First-principles data

Q: What does r2SCAN+rVV10 give for a shorted capacitor of polar (Pca21) Hf0.5Zr0.5O2 (111) between Ru(0001) electrodes (6 cation planes thick, ordered alloy, hcp Ru strained to fit the film, abrupt single-domain model, polarization counted from cubic fluorite, with Hf in place of all the outermost cations at its top interface, polarized toward the top interface, planes counted from the interface that the polarization points away from) (remark: not checked against measurements)?
A: The layer-resolved out-of-plane cation–anion polar shift (cation layer 1) is 0.16 Å, the layer-resolved out-of-plane cation–anion polar shift (cation layer 2) is 0.18 Å, the layer-resolved out-of-plane cation–anion polar shift (cation layer 3) is 0.18 Å, the layer-resolved out-of-plane cation–anion polar shift (cation layer 4) is 0.18 Å, the layer-resolved out-of-plane cation–anion polar shift (cation layer 5) is 0.17 Å and the layer-resolved out-of-plane cation–anion polar shift (cation layer 6) is 0.22 Å.

Q: What does DD-PBE0 on HSE06 geometries give for Ca on Zr's site next to a vacancy of O in monoclinic ZrO2 (space group P21/c) (charge +1, spin 1/2, on the O site with 3 Zr at a mean 2.09 Å, about C1 symmetry, nucleus: O with 2 Zr at 2.15 to 2.25 Å and 1 Ca at 2.27 Å, with the most spin) (remark: this charge is never the stable one)?
A: The isotropic part of the ¹⁷O hyperfine tensor is -41.3 MHz, the axial component of the ¹⁷O hyperfine tensor, (A∥ − A_iso)/2 is -120 MHz, the electric quadrupole interaction constant eQV_zz/h of O-17 is -14.3 MHz and the Voronoi spin population of the atom is 0.812 electrons.